Calculated properties

We ran r2SCAN meta-GGA on Ba6IrPt2 (space group R-3) and found that its reflectance (450 nm) is 28 %, its reflectance (550 nm) is 36 %, its reflectance (633 nm) is 42 % and its reflectance (650 nm) is 43 %. When Al₂Mo₅V (space group P4̄m2, No. 115) is calculated with r2SCAN meta-GGA, the reflectance (450 nm) is 58 %, the reflectance (550 nm) is 59 %, the reflectance (633 nm) is 59 % and the reflectance (650 nm) is 59 %.